The reaction O-Zr(NMe2)3* + H → O-Zr(NMe2)2* + HNMe2 (ligand's removal by a hydrogen atom; following O-H* + Zr(NMe2)4 → O-Zr(NMe2)3* + HNMe2; the grafted Zr is bonded to one O and one OH of the surface) on hydroxylated α-cristobalite SiO2(101) with 4.9 single silanols per nm² (in-plane supercell area 1.63 nm²) was studied in HSE06-D3(BJ)//r2SCAN+rVV10 (remark: not checked against measurements; a lower path may exist), where its saddle-point energy relative to the separated reactants equals -0.30 eV.
The reaction N-H* + Hf(NMe2)4 → N-Hf(NMe2)3* + HNMe2 (Hf(NMe2)4 = tetrakis(dimethylamido)hafnium) at a full inhibitor layer of dichlorodimethylsilane (bound by SiMe2Cl2 + H* → SiC2H6Cl* + HCl; 2.6 per nm²) on amorphous Si3N4 with surface densities of 4.3 NH2 and 4.3 NH per nm² (in-plane cell area 1.16 nm²) was studied in ωB97M-V//r2SCAN+rVV10 (remark: not checked against measurements; its edge-sharing tetrahedra may be unusually reactive; one patch of a glass that a learned potential made; the slab has a lower form), where its ETS − E(separated reactants) equals 0.79 eV, its activation energy Ea referenced to the adsorbed state equals 1.67 eV, its ΔE‡ shift of the TS level by the inhibitor (inhibited − uninhibited, best site on each) equals 1.78 eV, its E(adsorbed products) − E(separated reactants) equals 0.59 eV and its ΔE_rxn (separated reactants → separated products) equals 0.13 eV.